When BaReO$_{3}$ [Pm-3m] is calculated with WC, the density of states within about 0.4 eV of the Fermi level is 0.568 states/eV per atom.
We ran r2SCAN meta-GGA on LuAu2In [Fm-3m] and found that its density of states within about 0.4 eV of the Fermi level is 0.354 states/eV per atom.
When Ba$_{2}$MnCoO$_{6}$ [P-3m1] is calculated with r2SCAN meta-GGA, the density of states within about 0.4 eV of the Fermi level is 0.422 states/eV per atom, the spin polarisation near the Fermi level is -62.04 % and the largest spin moment on one atom is 2.734 μB.
When As substituting for Si (3-fold site) in WRuSi [P31m] (1 in 9) is calculated with r2SCAN meta-GGA (remark: doubtful: the average over energy may be far from the value at the Fermi level itself, and can even change the other way), the density of states within about 0.4 eV of the Fermi level is 0.803 states/eV per atom.